With r2SCAN+rVV10, we obtain for Ca3BrCl5 (#65) a ⟨V_Bader⟩(Ca) of 13.3 Å^3, a ⟨V_Bader⟩(Br) of 41.1 Å^3 and a ⟨V_Bader⟩(Cl) of 35.6 Å^3.

With DFT-r2SCAN, we obtain for AgScF4 (#65) a ⟨V_Bader⟩(Ag) of 19.8 Å^3, a ⟨V_Bader⟩(Sc) of 8.4 Å^3 and a ⟨V_Bader⟩(F) of 16.1 Å^3.

Calculations on C16H20CaO12P2 (#2) with r2SCAN+rVV10 yield a ⟨V_Bader⟩(Ca) of 11.9 Å^3, a ⟨V_Bader⟩(H) of 4.5 Å^3, a ⟨V_Bader⟩(C) of 10.0 Å^3, a ⟨V_Bader⟩(P) of 3.5 Å^3 and a ⟨V_Bader⟩(O) of 17.3 Å^3.

Calculations on Ca2AgSn8 (P4/mmm) with DFT-r2SCAN yield a ⟨V_Bader⟩(Ca) of 14.6 Å^3, a ⟨V_Bader⟩(Ag) of 20.9 Å^3 and a ⟨V_Bader⟩(Sn) of 30.3 Å^3.

Calculations on CsReCl2F6 (#14) with DFT-r2SCAN yield a ⟨V_Bader⟩(Cs) of 37.2 Å^3, a ⟨V_Bader⟩(Re) of 10.1 Å^3, a ⟨V_Bader⟩(Cl) of 27.1 Å^3 and a ⟨V_Bader⟩(F) of 16.7 Å^3.

Calculations on YBCO-247 (Ba4Y2Cu7O15) with DFT-r2SCAN yield a ⟨V_Bader⟩(Ba) of 22.0 Å^3, a ⟨V_Bader⟩(Y) of 11.8 Å^3, a ⟨V_Bader⟩(Cu) of 10.8 Å^3 and a ⟨V_Bader⟩(O) of 12.4 Å^3.

Calculations on LaCuO3 (#167) with DFT-r2SCAN yield a ⟨V_Bader⟩(La) of 17.1 Å^3, a ⟨V_Bader⟩(Cu) of 7.1 Å^3 and a ⟨V_Bader⟩(O) of 11.1 Å^3.

Calculations on NaAmTiO4 (#11) with DFT-r2SCAN yield a ⟨V_Bader⟩(Na) of 9.0 Å^3, a ⟨V_Bader⟩(Am) of 17.0 Å^3, a ⟨V_Bader⟩(Ti) of 7.0 Å^3 and a ⟨V_Bader⟩(O) of 14.2 Å^3.

Calculations on CoNb2Se4S2 (#12) with r2SCAN+rVV10 yield a ⟨V_Bader⟩(Co) of 12.5 Å^3, a ⟨V_Bader⟩(Nb) of 12.7 Å^3, a ⟨V_Bader⟩(Se) of 25.6 Å^3 and a ⟨V_Bader⟩(S) of 22.9 Å^3.

Calculations on Eu3Ag2In9 (#71) with DFT-r2SCAN yield a ⟨V_Bader⟩(Eu) of 22.3 Å^3, a ⟨V_Bader⟩(Ag) of 23.3 Å^3 and a ⟨V_Bader⟩(In) of 27.1 Å^3.

With r2SCAN+U, we obtain for Ag3Cu2PuO6 (C2/m) a ⟨V_Bader⟩(Ag) of 19.8 Å^3, a ⟨V_Bader⟩(Cu) of 9.3 Å^3, a ⟨V_Bader⟩(Pu) of 14.8 Å^3 and a ⟨V_Bader⟩(O) of 12.0 Å^3.

With DFT-r2SCAN, we obtain for Y2Cu3Ga6 (#189) a ⟨V_Bader⟩(Y) of 16.2 Å^3, a ⟨V_Bader⟩(Cu) of 17.3 Å^3 and a ⟨V_Bader⟩(Ga) of 18.1 Å^3.